DFT results

Task: estimate the PBEsol (partly with r2SCAN force constants) + T-matrix and Boltzmann transport result for a H-for-N substitution (H_N) in β-silicon nitride (2c position of the N sublattice (on the triad axis), defect charge +2, 1E20 defects/cm3, 300 K, relaxation-time approx., free-carrier scattering not included) (remark: the same calculation in r2SCAN missed its lab check on dopants that give free carriers; the defect's scattering is probably a little low; this method makes the pure crystal's conductivity far too high; rough, as a distortion around the defect is nearly unstable).
Answer: phonon frequency (below which 50% of the heat is carried) 3.3 THz and phonon mean free path (below which 50% of the heat is carried) 180 nm

Task: estimate the transition-state theory with Eckart tunneling on ωB97M-V//ωB97X-D3(BJ) result for the gas-phase protolysis Rh(CH2CHCH2)3 + CH3CH(CH3)OH → Rh(CH3CH(CH3)O)(CH2CHCH2)2 + CH3CHCH2 (remark: this method missed its lab check on rates).
Answer: log10 of the rate constant in cm³ molecule⁻¹ s⁻¹ (100 °C, high-pressure limit) -24.5, log10 of the rate constant in cm³ molecule⁻¹ s⁻¹ (200 °C, high-pressure limit) -22.8, log10 of the rate constant in cm³ molecule⁻¹ s⁻¹ (300 °C, high-pressure limit) -21.6 and log10 of the rate constant in cm³ molecule⁻¹ s⁻¹ (400 °C, high-pressure limit) -20.8

Task: estimate the r2SCAN on r2SCAN+rVV10 geometries result for reacted F2 (split into 2 × F (on Si)) on Si(100)(2×1) with 0.5 ML OH and 0.5 ML H paired on each dimer, with OH confined to one side of the row (adsorption density 0.85 nm⁻²) (remark: other products may be lower).
Answer: shift of the vacuum level by the adsorbate (relative to the adsorbate-free surface) 0.24 eV

Q: What does harmonic transition-state theory on optB88-vdW//rev-vdW-DF2 give for the reaction C2H4* → 2 CH2* on Al-terminated γ-TiAl(110) (remark: the same calculation in rev-vdW-DF2 missed its lab check on barriers)?
A: The log10 of the forward rate constant in s⁻¹ (200 °C) is 4.2, the log10 of the forward rate constant in s⁻¹ (300 °C) is 5.8, the log10 of the forward rate constant in s⁻¹ (400 °C) is 6.9, the log10 of the backward rate constant in s⁻¹ (300 °C, per site at unit coverages) is -4.7 and the log10 of the reaction probability per collision from the gas (300 °C) is -9.2.

Task: estimate the ωB97M-V//ωB97X-D3(BJ) result for the gas-phase reaction HfCpCl3 + B(OH)(OSiH3)2 → Hf(OB(OSiH3)2)Cl3 + CpH (second reactant: a molecular model of boron's hydroxyl; surface modeled: silica) (remark: another of the model's groups binds in the highest saddle, which may lie too low).
Answer: Eckart tunneling factor at the highest transition state (100 °C) 3.9, Eckart tunneling factor at the highest transition state (200 °C) 2.2, Eckart tunneling factor at the highest transition state (300 °C) 1.7 and Eckart tunneling factor at the highest transition state (400 °C) 1.5

Task: estimate the harmonic transition-state theory on optB88-vdW//rev-vdW-DF2 result for H–N bond scission of NH* to H* + N* over Ir(111) (remark: the same calculation in rev-vdW-DF2 missed its lab check on barriers).
Answer: log10 of the forward rate constant in s⁻¹ (200 °C) 1.6, log10 of the forward rate constant in s⁻¹ (300 °C) 3.6, log10 of the forward rate constant in s⁻¹ (400 °C) 5.1 and log10 of the backward rate constant in s⁻¹ (300 °C, per site at unit coverages) 4.4

Q: What does HSE06 ΔSCF on r2SCAN+rVV10 geometries give for a C atom (bonded to 3 H and N; C-N 1.49 Å) of intact adsorbed SiMe3(NMe2) on bare monoclinic-phase HfO₂ (1̄11) substrate (adsorption density 0.76 nm⁻²) (remark: not checked against measurements)?
A: The core-level C 1s binding-energy shift (relative to C bonded to 3 H and N in gaseous SiMe3(NMe2)) is -0.38 eV.

Q: What does rev-vdW-DF2 give for the reaction cyclo[C(CHCH3)CHCH(O)CHCHCH]* + O* → cyclo[C(CHCH2)CHCH(O)CHCHCH]* + OH* on Mo(111) (remark: not checked against measurements)?
A: The reaction energy (each species adsorbed separately) is 0.29 eV.

Q: What does rev-vdW-DF2 give for the reaction CH2CH* → CH2* + CH* on Al-terminated Al3Ta(110) (remark: this method missed its lab check)?
A: The activation barrier from the adsorbed reactant is 1.21 eV.

Q: What does transition-state theory on r2SCAN+rVV10 give for the reaction Si-CH3 + H2 → Si-H + CH4 of one molecule with one Si-CH3 bond in organosilicate glass (SiCOH) with one methyl group to three Si (modelled as Si30C10O55H30) (at one 1.83 Å bond picked as typical, with the attacked Si bonded to 3 O and 1 C, and the leaving C to 3 H and 1 Si at angles of 109°, 111° and 113° to the bond) (remark: not checked against measurements; the glass is a bond-switching model; other bonds change too; no tunnelling or back reaction)?
A: The log10 of the prefactor in s⁻¹ (including the zero-point term, 25 °C) is 10.6, the log10 of the rate constant in s⁻¹ (once the molecule is beside the bond, 400 °C) is -11.8, the log10 of the rate per bond in s⁻¹ (in equilibrium with the gas at 1 bar, 400 °C) is -16.0, the log10 of the prefactor in s⁻¹ (including the zero-point term, 400 °C) is 10.6, the log10 of the rate constant in s⁻¹ (once the molecule is beside the bond, 900 °C) is -2.4 and the log10 of the rate per bond in s⁻¹ (in equilibrium with the gas at 1 bar, 900 °C) is -6.4.

Q: What does HSE06 give for interstitial Co in wurtzite GaN in P63mc (charge +1, spin 1, about C3v symmetry, nucleus: N with 4 Ga at 1.96 to 2.00 Å, 2.41 Å from the atom with the most spin, mean of 3 alike)?
A: The principal ¹⁴N hyperfine value (smallest in size) is 7.92 MHz, the principal ¹⁴N hyperfine value (middle in size) is 7.96 MHz, the principal ¹⁴N hyperfine value (largest in size) is 11.4 MHz and the core-polarization part of the isotropic ¹⁴N hyperfine coupling is -0.66 MHz.

Task: estimate the r2SCAN ΔSCF on r2SCAN+rVV10 geometries result for a Cl atom (bonded to C of the surface) of reacted Cl2 (split into CH3Cl (with CH3 from the slab, with no bond to the surface) and Cl (on Si)) on SiO₂(101) (α-cristobalite, 4.9 Si–CH₃ nm⁻²) (adsorption density 0.61 nm⁻²) (remark: its lab check passed, but had no case like this; other products may be lower).
Answer: core-level Cl 2p3/2 binding energy (from the vacuum level of the adsorbate-free surface, calibrated to one measured line) 205.10 eV